- CCa2Fe2NP2 (Imma): DFT-PBEsol net spin moment 0.08 μ_B/atom